Simulation summary

MgNa2SiSe4 [Fmm2] by HSE12 → computed bandgap energy 2.78 eV
monoclinic calcium tungsten oxide Ca2WO5 [C2] by HSE06 hybrid DFT → computed bandgap energy 5.17 eV
orthorhombic Bi2InSbTe6(010) slab [Imm2], 9.5 Å thick by HSE06 hybrid DFT → computed bandgap energy 0.00 eV
tetragonal Mg-Sc-Zn compound Mg2ScZn(110) slab [P4mm], 13.3 Å thick by HSE06 hybrid DFT → computed bandgap energy 0.00 eV
monoclinic zirconium vanadium sulfide ZrVS4(010) slab [Pc], 18.1 Å thick by BLYP → computed bandgap energy 0.00 eV
YAu4 [C2/m], (001) surface, 9.4 Å film by DFT (PBEsol) → computed bandgap energy 0.00 eV
rhombohedral lithium indium selenide LiInSe2 [R-3m] by rev-vdW-DF2 → computed bandgap energy 0.81 eV; vs experiment: LiInSe2 (Pna21): band gap = 2.85 eV
tetragonal Mo-Co-Pt compound MoCo2Pt(100) slab [I-4m2], 3.7 Å thick by PBEsol+DMFT → computed bandgap energy 0.00 eV
monoclinic titanium niobium nitride Ti2Nb3N5(010) slab [C2/m], 4.3 Å thick by r2SCAN meta-GGA → computed bandgap energy 0.00 eV
tetragonal Ti-W-Zn compound Ti5WZn2(100) slab [I4/mmm], 6.8 Å thick by HISS → computed bandgap energy 0.00 eV
trigonal Y3Sb2S [P-3m1] by HSE03 → computed bandgap energy 0.00 eV
tetragonal Zr4SiGeAs2Te4 [I-42m] by DFT-LDA → computed bandgap energy 0.00 eV
tetragonal In3Ga2Te3Se2(100) slab [I4/mmm], 8.3 Å thick by HSE06 hybrid DFT → computed bandgap energy 0.00 eV
triclinic Sb2S3 [P-1], two-dimensional crystal, 1L by HSE12s → computed bandgap energy 3.12 eV; vs experiment: bulk Sb2S3 (Pnma): band gap = 1.78 eV (direct)
trigonal Sc-Pd-In compound ScPd2In2(0001) slab [P-3m1], 5.5 Å thick by HSE06 hybrid DFT → computed bandgap energy 0.00 eV
La3Si2CO9F3 [Amm2] by BEEF-vdW → computed bandgap energy 3.09 eV